## amorphous HfO₂ with 6.7 F atoms/nm², surface Hf atom (bonded to 3 O and 3 F, and to N of the adsorbate; 2.7 Å below the adsorbate-free surface's top heavy atom) beside intact adsorbed HNMe2, surface coverage 0.84 nm⁻²
PBEsol ΔSCF on r2SCAN+rVV10 geometries results
remark: its lab check passed, but had no case like this; one small patch, and a learned potential made the glass; the surface is metastable, as it has a lower form; a bond of the surface opens; less sure for a transition metal in a compound
XPS chemical shift of Hf 4f7/2 from the substrate component: 0.53 eV